Computed values

Q: What does LAK on r²SCAN geometries give for an O atom (bonded to 2 In and 2 Ga at 1.85 to 2.49 Å) in a-InGaZnO4 cooled at a rate of 270 × 10¹² K/s (defect-free, quenched sample 5) (remark: such values missed their lab check; a learned potential made the glass)?
A: The ¹⁷O quadrupole coupling constant (C_Q) is 3.02 MHz.